Task: estimate the r2SCAN on r2SCAN+rVV10 geometries result for the reaction Ge-S + H2S → Ge-SH + H-S of one molecule with one Ge-S bond in GeS2 in the amorphous state (at one 2.22 Å bond picked as typical, with the attacked Ge bonded to 4 S, and the leaving S to 2 Ge at an angle of 106° to the bond) (remark: barely checked against measurements; a learned potential made the glass; probably about 0.2 eV too low, to judge by coupled cluster on molecules).
Answer: TS energy (relative to the isolated molecule and bare glass) 1.32 eV and barrier height from the molecule's lowest-energy configuration adjacent to the bond 1.43 eV

Q: What does HSE06-D3(BJ)//r2SCAN+rVV10 give for the etch step (*O)2SiF2 + Cl(g) → (*O)SiClF2 + *O• (Cl• breaking the Si-O back bond, from the Si side; once the site has reacted with 1 HF) on α-cristobalite SiO2(101) slab with a surface concentration of 4.9 F atoms per nm² (1.63 nm² cell) (remark: this method missed its lab check on barriers; semilocal DFT tends to lower or remove radicals' barriers; without the halogen atom's spin-orbit coupling)?
A: The transition-state energy relative to the separated reactants is 1.49 eV.

Task: estimate the PBE0-D3(BJ) on r2SCAN+rVV10 geometries result for the reaction Si-O + H2 → Si-H + H-O of one molecule with one Si-O bond in SiOₓ (amorphous, x = 1.5, cell formula Si44O66) (at one 1.63 Å bond picked as typical, with the attacked Si bonded to 3 O and 1 Si, and the leaving O to 2 Si at an angle of 146° to the bond) (remark: barely checked against measurements; the glass is a bond-switching model; probably about 0.2 eV too low, to judge by coupled cluster on molecules).
Answer: TS energy (relative to the isolated molecule and bare glass) 2.68 eV and barrier height from the molecule's lowest-energy configuration adjacent to the bond 2.79 eV

Q: What does r2SCAN+rVV10 give for the reaction Hf-N + H2 → Hf-H + H-N of one molecule with one Hf-N bond in amorphous Hf2Si2O5N2 (at one 2.22 Å bond picked as typical, with the attacked Hf bonded to 3 O and 4 N, and the leaving N to 4 Hf at angles of 94°, 112° and 113° to the bond) (remark: barely checked against measurements; a learned potential made the glass; other bonds change too; probably about 0.2 eV too low, to judge by coupled cluster on molecules; the search is unsure in glasses with a metal; the attacked bond doesn't fully break; includes a lasting rearrangement of the glass)?
A: The TS energy (relative to the isolated molecule and bare glass) is 1.66 eV.

Q: What does r2SCAN on r2SCAN+rVV10 geometries give for the reaction As-As + HF → As-F + H-As of one molecule with one As-As bond in amorphous As2Se3 (lowest found in a search over such bonds) (remark: barely checked against measurements; a learned potential made the glass; probably about 0.2 eV too low, to judge by coupled cluster on molecules)?
A: The TS energy (relative to the isolated molecule and bare glass) is 0.89 eV.

Q: What does PBE0-D3(BJ) on r2SCAN+rVV10 geometries give for the reaction Zr-O + H2 → Zr-H + H-O of one molecule with one Zr-O bond in Zr2Al2O7 in the amorphous state (at one 2.17 Å bond picked as typical, with the attacked Zr bonded to 7 O, and the leaving O to 1 Al and 2 Zr at angles of 97° and 107° to the bond) (remark: barely checked against measurements; a learned potential made the glass; other bonds change too; probably about 0.2 eV too low, to judge by coupled cluster on molecules; the search is unsure in glasses with a metal; the attacked bond doesn't fully break)?
A: The TS energy (relative to the isolated molecule and bare glass) is 2.16 eV and the barrier height from the molecule's lowest-energy configuration adjacent to the bond is 1.72 eV.